Calculated properties

crystal; symmetry; system; measured; functional; remark; result
ZnN2; C2/m; on the lattice of HgN2; -; DFT-r2SCAN; -; avg. NN distance rNN 1.870 angstrom
Ni3CoInBi; P-6m2; -; -; PET-OMat-S (machine-learned potential); without LO-TO splitting; highest optical phonon frequency at Γ 227 cm⁻¹
CaMgMo2N6; P1; -; -; HSE06@PBE; -; theoretical band gap 1.1 eV
SnSb2Se2Te2; I-4m2; -; -; DFT-r2SCAN; -; V/N 30 Å^3/atom
TaNbW2Co8; P3m1; -3% uniaxial strain along [1-100]; -; DFT-HSE06; -; V/N 12 Å^3/atom
SiO2; P1; +2% uniaxial strain along [100], other dimensions held; SiO2 (amorphous): electron mass 0.5 m_e (film, tunnelling effective mass, thermally grown thin oxide, Fowler-Nordheim tunnelling); GLLB-SC; -; electron band mass 0.64 m₀
ZrAgZn; P-62m; +3.6% shear strain between [0001] and [1-100]; -; DFT-HSE06; -; theoretical band gap 0.0 eV
Mg3Sn2ZnO6; P4mm; at 1.5 GPa; -; r2SCAN+D3(BJ); -; V/N 15 Å^3/atom
Co4PdCu; P-6; -; -; DFT-PBEsol; -; "D(E) averaged from about 0.2 eV below to about 0.2 eV above EF 0.935 states/eV per atom; spin polarization near EF -69.20 %; maximum local spin moment 1.725 μ_B; magneto-crystalline anisotropy energy per atom (positive values indicate an easy axis) 0.047 meV atom⁻¹; magnetocrystalline anisotropy constant K (K > 0 for an easy axis) 0.658 MJ/m³; orbital moment of the most magnetic element 0.074 μ_B"
ThCuSbO; P4/nmm; -; -; MACE-MPA-0 (machine-learned potential); -; bulk modulus B 104 GPa
InCoS2; P63/mmc; -; -; MACE-MPA-0 (machine-learned potential); -; V/N 19 Å^3/atom
In4B2N5As; P3m1; -; -; r2SCAN+rVV10; -; "D_calc 6.280 g/cm3; avg. NN distance rNN 1.910 angstrom; cell length a 3.131 angstrom; lattice parameter c 19.50 angstrom; ⟨d⟩ from the B site to its 4 NNs 1.786 angstrom"